Simulation summary

Bi2NbHf6 (P-62m, no. 189)
functional: r2SCAN meta-GGA
Hf 5d PDOS per atom integrated over occupied states: 3.0
band center ε_5d − E_F of occupied Hf states: -1.90 eV
Nb 4d PDOS per atom integrated over occupied states: 4.5
band center ε_4d − E_F of occupied Nb states: -2.04 eV
Bi 6s PDOS per atom integrated over occupied states: 1.5
band center ε_6s − E_F of occupied Bi states: -12.03 eV

Ga2CuNi2 (P4/mbm, no. 127)
functional: r2SCAN meta-GGA
Ni 3d PDOS per atom integrated over occupied states: 8.9
band center ε_3d − E_F of occupied Ni states: -2.06 eV
Cu 3d PDOS per atom integrated over occupied states: 9.8
band center ε_3d − E_F of occupied Cu states: -2.92 eV
Ga 4s PDOS per atom integrated over occupied states: 1.2
band center ε_4s − E_F of occupied Ga states: -7.54 eV

C15H18N2O4S (P-1, no. 2)
functional: r²SCAN+rVV10
N 2p PDOS per atom integrated over occupied states: 3.6
N 2p-band center vs. VBM (occupied states): -4.85 eV
S 3p PDOS per atom integrated over occupied states: 1.4
S 3p-band center vs. VBM (occupied states): -6.68 eV

C11H17Br2InN4OS (P-1, no. 2)
functional: r²SCAN+rVV10
S 3p PDOS per atom integrated over occupied states: 4.3
S 3p-band center vs. VBM (occupied states): -2.12 eV
Br 4p PDOS per atom integrated over occupied states: 5.5
Br 4p-band center vs. VBM (occupied states): -1.84 eV